Simulation summary

LAK on r2SCAN geometries predicts that a Zn atom (bonded to 4 O; 3.09 Å from the defect) at interstitial H (charge -1; as H on metal; nearest metals Zn at 1.6 Å, Zn at 1.7 Å, Zn at 2.9 Å, Zn at 3.1 Å and In at 3.3 Å) in a-InGaZnO4 at a low density of 5.53 g/cm³ (remark: such values missed their lab check; a learned potential made the glass; usually not the lowest form at this charge) has a quadrupole coupling C_Q of ⁶⁷Zn of 22.4 MHz.